Computed values

Within PBEsol, a (10-10)-oriented hexagonal LaIr surface (space group P63/mmc, #194) (3.8 Å thick film) is found to have a DOS within ~0.2 eV of E_F of 0.849 states/eV per atom.

a (100)-oriented tetragonal GdMn2Si2 surface (space group I4/mmm, #139) (5.8 Å thick film) was studied in HSE06, where its DOS within ~0.2 eV of E_F equals 0.403 states/eV per atom, its near-E_F spin polarization equals 28.39 % and its largest atomic spin magnetic moment equals 7.223 μB.

Within MS0, a (110)-oriented tetragonal TiTaCo2 surface (space group P4/mmm, #123) (8.0 Å thick film) is found to have a DOS within ~0.2 eV of E_F of 0.845 states/eV per atom.

Within HSEsol, a (001)-oriented tetragonal NbNi2 surface (space group I4/mmm, #139) (15.6 Å thick film) is found to have a DOS within ~0.2 eV of E_F of 0.370 states/eV per atom.

Within SG4, trigonal PtCu4Ga (space group P-3m1, #164) is found to have a DOS within ~0.2 eV of E_F of 0.340 states/eV per atom.

The (100) surface of Zr2Zn3 (space group P4/mbm) (6.5 Å film) was studied in r2SCAN+D3(BJ)-ATM, where its DOS within ~0.2 eV of E_F equals 0.588 states/eV per atom.

Within GAM, a (10-10)-oriented hexagonal TaPd3 surface (space group P63/mmc, #194) (14.2 Å thick film) is found to have a DOS within ~0.2 eV of E_F of 0.631 states/eV per atom.

Within LDA, a (110)-oriented tetragonal HfPdZn4 surface (space group P4/mmm, #123) (10.6 Å thick film) is found to have a DOS within ~0.2 eV of E_F of 0.520 states/eV per atom.

a (100)-oriented tetragonal SrMg2PtSi surface (space group I4mm, #107) (4.4 Å thick film) was studied in HSE06 (remark: doubtful), where its DOS within ~0.2 eV of E_F equals 0.312 states/eV per atom.

tetragonal BaCuBiAs (space group P4/nmm, #129) was studied in LDA, where its DOS within ~0.2 eV of E_F equals 0.542 states/eV per atom.

Within HSEsol, a (010)-oriented orthorhombic Nb8Ir surface (space group Fmmm, #69) (9.7 Å thick film) is found to have a DOS within ~0.2 eV of E_F of 0.711 states/eV per atom.

The (010) surface of Sc2HfPd3Ge3 (space group Amm2) (17.4 Å film) was studied in HSEsol, where its DOS within ~0.2 eV of E_F equals 0.385 states/eV per atom.

a (010)-oriented orthorhombic Y2Rh2Zn surface (space group Immm, #71) (8.7 Å thick film) was studied in PBEsol, where its DOS within ~0.2 eV of E_F equals 0.588 states/eV per atom.

A film with its surfaces parallel to the (100) planes of Y4Al2O (thickness ≈ 11 Å, indices referred to the ordered cell, Sc substituted for the outermost Y) was studied in HSE06, where its DOS within ~0.2 eV of E_F equals 0.622 states/eV per atom.

Ba2Y2Bi2S (space group I4/mmm) was studied in PBEsol, where its DOS within ~0.2 eV of E_F equals 0.950 states/eV per atom, its shear modulus (VRH average) equals 21.97 GPa, its Young's modulus E in the Hill approximation equals 56.48 GPa, its C11 equals 112.2 GPa, its C12 equals 18.41 GPa and its C13 equals 13.88 GPa.

A film with its surfaces parallel to the (11-20) planes of CoCu2Al (thickness ≈ 8 Å) was studied in HSE06, where its DOS within ~0.2 eV of E_F equals 0.224 states/eV per atom, its near-E_F spin polarization equals 2.33 % and its largest atomic spin magnetic moment equals 1.985 μB.

Within r2SCAN+rVV10, the (110) surface of Ti2CoIn (space group C2/m) (9.0 Å film) is found to have a DOS within ~0.2 eV of E_F of 0.737 states/eV per atom.

Within PBEsol, a film with its surfaces parallel to the (101) planes of Pd2AgCu3 (thickness ≈ 8 Å, indexed as {310} in the underlying cubic cell, Ni substituted for the outermost Cu) is found to have a DOS within ~0.2 eV of E_F of 0.780 states/eV per atom, a near-E_F spin polarization of -49.94 % and a largest atomic spin magnetic moment of 0.734 μB.

A film with its surfaces parallel to the (010) planes of Ir2MnTe6 (thickness ≈ 8 Å, indices referred to the ordered cell, Rh substituted for the outermost Ir) was studied in HSE06, where its DOS within ~0.2 eV of E_F equals 0.357 states/eV per atom, its near-E_F spin polarization equals -2.07 % and its largest atomic spin magnetic moment equals 4.052 μB.

a (001)-oriented monoclinic IrInO4 surface (space group P2/c, #13) (10.6 Å thick film) was studied in LDA (VWN), where its DOS within ~0.2 eV of E_F equals 0.710 states/eV per atom.

tetragonal Nb5Mo4 (space group I4/mmm, #139) was studied in PBEsol, where its DOS within ~0.2 eV of E_F equals 0.632 states/eV per atom, its shear modulus (VRH average) equals 88.29 GPa, its Young's modulus E in the Hill approximation equals 234.1 GPa, its C11 equals 381.0 GPa, its C12 equals 142.1 GPa and its C13 equals 142.9 GPa.

Within vdW-DF2, tetragonal Ta2Ru (space group I4/mmm, #139) is found to have a DOS within ~0.2 eV of E_F of 0.910 states/eV per atom and a Fermi velocity averaged over the Fermi surface of 3.845 10⁵ m/s.

The (0001) surface of Ni3AuBi8 (space group R-3) (11.2 Å film) was studied in SG4 (remark: doubtful: the cells may differ in a second way, such as a distortion that only some of them made, so their differences needn't come from the stated change), where its DOS within ~0.2 eV of E_F equals 0.674 states/eV per atom.

a (100)-oriented tetragonal BaPdSiGe2 surface (space group I4mm, #107) (4.5 Å thick film) was studied in PBEsol, where its DOS within ~0.2 eV of E_F equals 0.658 states/eV per atom.

Within HSE06, the (010) surface of Ca2AuGa (space group Amm2) (6.1 Å film) is found to have a DOS within ~0.2 eV of E_F of 0.661 states/eV per atom.

The (0001) surface of Pd2SnSe3 (space group P-3m1) (5.0 Å film) was studied in HISS, where its DOS within ~0.2 eV of E_F equals 0.597 states/eV per atom.

a (100)-oriented tetragonal VWRu surface (space group P4/nmm, #129) (6.1 Å thick film) was studied in r²SCAN, where its DOS within ~0.2 eV of E_F equals 1.062 states/eV per atom.

Within r²SCAN, a (100)-oriented orthorhombic TaSn2 surface (space group Fddd, #70) (4.2 Å thick film) is found to have a DOS within ~0.2 eV of E_F of 0.865 states/eV per atom.

Within HSE06, a (010)-oriented monoclinic Y6AsSe5 surface (space group C2/m, #12) (6.0 Å thick film) (remark: doubtful) is found to have a DOS within ~0.2 eV of E_F of 0.409 states/eV per atom.

CrIrGa2 (space group Fm-3m) was studied in PBEsol+SOC, where its DOS within ~0.2 eV of E_F equals 0.466 states/eV per atom, its largest atomic spin magnetic moment equals 2.792 μB and its magnitude of the largest atomic orbital magnetic moment equals 0.034 μB.

The (110) surface of SrFeN2 (space group P21/c) (8.8 Å film) was studied in LDA, where its DOS within ~0.2 eV of E_F equals 0.635 states/eV per atom.

a (101)-oriented tetragonal Fe3Co2Pd surface (space group P4/mmm, #123) (10.4 Å thick film) was studied in rMS-RPBEl, where its DOS within ~0.2 eV of E_F equals 0.551 states/eV per atom, its near-E_F spin polarization equals -49.18 % and its largest atomic spin magnetic moment equals 3.092 μB.